cubic Y2O3 (space group Ia-3), Zr on Y's site next to interstitial H, charge -1, spin 1/2, on the Y site with 6 O at a mean 2.28 Å, about C1 symmetry by PBEsol on HSE06 geometries -> total spin population on the H atoms 0.00 electrons, total spin population on the O atoms 0.38 electrons, total spin population on the Y atoms 0.26 electrons, total spin population on the Zr atoms 0.36 electrons
monoclinic hafnia, H_i–Ta_Hf pair, charge -1, spin 1/2, about C1 symmetry by DD-PBE0 on HSE06 geometries -> total spin population on the H atoms 0.00 electrons, total spin population on the Hf atoms 0.07 electrons, total spin population on the O atoms 0.23 electrons, total spin population on the Ta atoms 0.70 electrons